First-principles data

At the HSEsol+SOC level, Ru2WSi (P4/mmm, no. 123) shows a computed band gap of 0.00 eV.